DFT results

CdGdRbSe3 (Cmcm) was studied in r²SCAN+rVV10, where its density equals 5.50 g/cc, its signed distance to the hull of all other phases (positive above) equals 17 meV per atom and its atomization energy per atom equals 3.99 eV/atom.

Ta4Si3 (P4/mbm) was studied in DFT (r2SCAN), where its density equals 12.37 g/cc, its signed distance to the hull of all other phases (positive above) equals 121 meV per atom, its atomization energy per atom equals 7.06 eV/atom and its N(E_F) equals 0.36 per eV per atom.

AcN (Fm-3m) was studied in DFT (r2SCAN), where its density equals 9.44 g/cc, its atomization energy per atom equals 5.44 eV/atom and its N(E_F) equals 0.033 per eV per atom.

Within r²SCAN+U, alpha-MnSO4 is found to have a density of 3.44 g/cc and a signed distance to the hull of all other phases (positive above) of -130 meV per atom. When it is measured, the density is 3.46 g/cm³ (α, X-ray density, from lattice constants).

Within r²SCAN+U, AgCrVO4 (P-1) is found to have a density of 4.90 g/cc and a signed distance to the hull of all other phases (positive above) of 121 meV per atom.

Within DFT (r2SCAN), Ga3In2Cu5S10 (I-4) is found to have a density of 4.56 g/cc, a signed distance to the hull of all other phases (positive above) of 4 meV per atom and an atomization energy per atom of 3.80 eV/atom.

Within DFT (r2SCAN), GaBa2Se3 (Cmce) is found to have a density of 4.60 g/cc, a signed distance to the hull of all other phases (positive above) of 35 meV per atom and an atomization energy per atom of 4.21 eV/atom.

Ga3Cu8Ti5 (Pm-3m) was studied in DFT (r2SCAN), where its density equals 7.31 g/cc, its atomization energy per atom equals 4.14 eV/atom and its N(E_F) equals 0.481 per eV per atom.

Si2O6C (Pmn2_1) was studied in r²SCAN+rVV10, where its density equals 2.46 g/cc, its signed distance to the hull of all other phases (positive above) equals 133 meV per atom and its atomization energy per atom equals 6.19 eV/atom.

Within r²SCAN+rVV10, MoAl2O6 (P4_2/mnm) is found to have a density of 4.76 g/cc, a signed distance to the hull of all other phases (positive above) of 31 meV per atom and an atomization energy per atom of 6.17 eV/atom.

Within DFT (r2SCAN), GaMg2LaO5 (P1) is found to have a density of 5.61 g/cc, a signed distance to the hull of all other phases (positive above) of 90 meV per atom and an atomization energy per atom of 5.59 eV/atom.

V3Sb2 (C2/m) was studied in r²SCAN+rVV10, where its density equals 7.20 g/cc, its atomization energy per atom equals 4.32 eV/atom and its N(E_F) equals 0.501 per eV per atom. When V3Sb2 (Fe3Sn2 type, R-3m) is measured, the density is 7.27 g/cm³ (X-ray density, X-ray diffraction).